Simulation summary

- In₂AlSb₃ (No. 156): PBE lattice parameter a 4.595 Å, lattice parameter c 22.55 Å
- CoAl3 (Pm-3m), (111) surface, 13.0 Å film: r2SCAN electronic DOS in a window of about ±0.2 eV centered on the Fermi energy 0.407 states/eV per atom
- Na₄SeSO₈ (No. 22), substitutional Cl on the O site (4-fold site), 1 out of 16: PBEsol net spin magnetization integrated over the cell 1 μ_B, largest local magnetic moment (spin contribution) 0.220 μ_B
- PdNi2 (Immm), (100) surface, 6.6 Å film: PBE avg. NN distance r_NN 2.475 Å, distance between the top and bottom atomic planes of the slab 5.322 Å, shortest nearest-neighbor distance 2.435 Å
- anti-NiAs-type NbN, neutral N vacancy, in the nitrogen-rich limit, using a cell of 36 atoms: PBEsol formation energy E_f 3.15 eV
- YScO₃ (No. 155), substitutional F on the O site (site 1 of 2), 1 out of 18: r2SCAN substitution energy E_sub 1.55 eV
- BaSi (No. 63): LDA electronic DOS in a window of about ±0.2 eV centered on the Fermi energy 0.358 states/eV per atom
- Mg₂SnSiN₄ (No. 82), substitutional Sb on the Sn site, 1 out of 4: PBEsol (remark: doubtful: it includes the strain energy of another functional's geometry) substitution energy E_sub 2.18 eV
- InGa₂N₃ (No. 36): LAK computed widest band gap in the vicinity of the Fermi level 1.583 eV, computed E_gap (HOMO-LUMO) 1.583 eV
- PdAuSn₈(010) surface (No. 21), 11.5 Å thick film: optB88-vdW electronic DOS in a window of about ±0.2 eV centered on the Fermi energy 0.438 states/eV per atom
- In₃AsSb₂(010) surface (No. 44), 13.5 Å thick film: r2SCAN surface energy per unit area 0.44 J/m^2
- TiNbSi₄ (No. 38): PBE electronic DOS in a window of about ±0.2 eV centered on the Fermi energy 0.438 states/eV per atom